Calculated properties

Crystal & Space group & Case & Method & Remark & Result \\
\hline
orthorhombic SiGe & Pmna & - & DFT (PBEsol) & - & frequency of the lowest Γ-point optical mode (negative values denote imaginary frequencies) 70.36 1/cm \\
cubic perovskite strontium hafnium sulfide & - & - & DFT (PBE) & - & frequency of the lowest Γ-point optical mode (negative values denote imaginary frequencies) -61.25 1/cm \\
hexagonal diamond (carbon) & - & (0001) in-plane biaxial strain of -1% & MACE-MPA-0 (machine-learned potential) & - & frequency of the lowest Γ-point optical mode (negative values denote imaginary frequencies) 568.5 1/cm \\
bismuth trichloride & - & two-dimensional crystal & r2SCAN meta-GGA & - & frequency of the lowest Γ-point optical mode (negative values denote imaginary frequencies) 37.61 1/cm \\
orthorhombic Ni$_2$CuSn & Amm2 & - & PET-OMat-S (machine-learned potential) & - & frequency of the lowest Γ-point optical mode (negative values denote imaginary frequencies) 79.63 1/cm \\
trigonal Li$_3$LaBi$_2$ & P$\bar{3}$m1 & (0001) in-plane biaxial strain of -2% & PET-OMat-S (machine-learned potential) & - & frequency of the lowest Γ-point optical mode (negative values denote imaginary frequencies) 62.94 1/cm \\
L10 PdZn & P4/mmm & +2% uniaxial strain along [100], other dimensions held & DFT (PBEsol) & - & frequency of the lowest Γ-point optical mode (negative values denote imaginary frequencies) 171.8 1/cm \\
NaNdS2 & R-3m & +1% biaxial strain in the (0001) plane, other dimensions held & PET-OMat-S+D3(BJ) (machine-learned potential) & - & frequency of the lowest Γ-point optical mode (negative values denote imaginary frequencies) 116.6 1/cm \\
NiAs-type IrSn & P6$_3$/mmc & - & CHGNet 0.3.0 (machine-learned potential) & - & frequency of the lowest Γ-point optical mode (negative values denote imaginary frequencies) 31.48 1/cm \\
monoclinic PbCdTe$_2$O$_6$ & Pm & - & MACE-MPA-0 (machine-learned potential) & - & frequency of the lowest Γ-point optical mode (negative values denote imaginary frequencies) -69.85 1/cm \\
InSbSTe$_2$ & - & two-dimensional crystal & SevenNet-l3i5+D3(BJ) (machine-learned potential) & - & frequency of the lowest Γ-point optical mode (negative values denote imaginary frequencies) 29.82 1/cm \\
MgLiBi & P4/nmm & - & DFT (PBEsol) & - & frequency of the lowest Γ-point optical mode (negative values denote imaginary frequencies) 46.66 1/cm \\
beta-gallium monosulfide & P6$_3$/mmc & - & PET-MAD-S 1.6+D3(BJ) (machine-learned potential) & - & frequency of the lowest Γ-point optical mode (negative values denote imaginary frequencies) 23.82 1/cm \\
beta-MoGe2 & I4/mmm & -1% biaxial strain in the (001) plane & DFT (PBE) & - & frequency of the lowest Γ-point optical mode (negative values denote imaginary frequencies) 180.5 1/cm \\
WCrO6 & Fm-3m & - & CHGNet 0.3.0 (machine-learned potential) & - & frequency of the lowest Γ-point optical mode (negative values denote imaginary frequencies) -158.1 1/cm \\
orthorhombic aluminium oxyfluoride & Pmmn & - & PBE+D3(BJ) & - & frequency of the lowest Γ-point optical mode (negative values denote imaginary frequencies) 217.9 1/cm; mean clamped-ion dielectric constant 2.468; mean long-wavelength refractive index 1.571 \\
YScInN3 & P3m1 & - & DFT (PBEsol) & - & frequency of the lowest Γ-point optical mode (negative values denote imaginary frequencies) 104.7 1/cm; mean clamped-ion dielectric constant 9.397; mean long-wavelength refractive index 3.066 \\
monoclinic Na$_2$CoGaO$_4$ & C2/m & +1.6% [010] uniaxial strain & PET-OMat-S+D3(BJ) (machine-learned potential) & - & frequency of the lowest Γ-point optical mode (negative values denote imaginary frequencies) 178.8 1/cm \\
orthorhombic SnHfO$_4$ & Cmmm & - & CHGNet 0.3.0 (machine-learned potential) & - & frequency of the lowest Γ-point optical mode (negative values denote imaginary frequencies) 94.71 1/cm \\
trigonal HgZnS$_2$ & P3m1 & (0001) in-plane biaxial strain of -2.4% & Stillinger-Weber (force field) & - & frequency of the lowest Γ-point optical mode (negative values denote imaginary frequencies) 70.16 1/cm \\
low quartz (silicon dioxide) & - & (0001) in-plane biaxial strain of -1% & DFT (PBEsol) & - & frequency of the lowest Γ-point optical mode (negative values denote imaginary frequencies) 125.3 1/cm \\
L12 MgAg$_3$ & - & (001) in-plane biaxial strain of +0.5% & optB88-vdW & - & frequency of the lowest Γ-point optical mode (negative values denote imaginary frequencies) 97.72 1/cm \\
trigonal Rb$_4$IrAuC$_4$ & P$\bar{3}$m1 & - & MACE-MPA-0 (machine-learned potential) & - & frequency of the lowest Γ-point optical mode (negative values denote imaginary frequencies) 35.47 1/cm \\
VSSe & - & sheet & BLYP & - & frequency of the lowest Γ-point optical mode (negative values denote imaginary frequencies) 135.0 1/cm \\
PdNi3Ge2Si2 & Pm & - & PET-OMat-S (machine-learned potential) & - & frequency of the lowest Γ-point optical mode (negative values denote imaginary frequencies) 107.1 1/cm \\
monoclinic Ti$_5$MoC$_6$ & C2/m & - & PET-OMat-S (machine-learned potential) & - & frequency of the lowest Γ-point optical mode (negative values denote imaginary frequencies) 177.4 1/cm \\
HfO2 & - & sheet, +2.4% biaxial strain in its plane & DFT (PBE) & - & frequency of the lowest Γ-point optical mode (negative values denote imaginary frequencies) 226.7 1/cm \\
HfPtSi & Pnma & +1% biaxial strain in the (001) plane & DFT (PBEsol) & - & frequency of the lowest Γ-point optical mode (negative values denote imaginary frequencies) 72.28 1/cm \\
SiSn & Fmmm & -1.2% biaxial strain in the (010) plane & GFN1-xTB (tight binding) & doubtful: it relaxed to a cell whose proportions differ from the given one's by over 8% & frequency of the lowest Γ-point optical mode (negative values denote imaginary frequencies) -43.52 1/cm \\
Zn3S2Se & P3m1 & at 1.5 GPa & DFT (PBEsol) & - & frequency of the lowest Γ-point optical mode (negative values denote imaginary frequencies) 52.47 1/cm \\
rhombohedral Hf$_3$Si$_3$N$_8$ & R$\bar{3}$m & - & PET-OMat-S (machine-learned potential) & - & frequency of the lowest Γ-point optical mode (negative values denote imaginary frequencies) -85.94 1/cm \\
rhombohedral HgZnSeTe & R3m & - & DFT (PBE) & - & frequency of the lowest Γ-point optical mode (negative values denote imaginary frequencies) 29.62 1/cm \\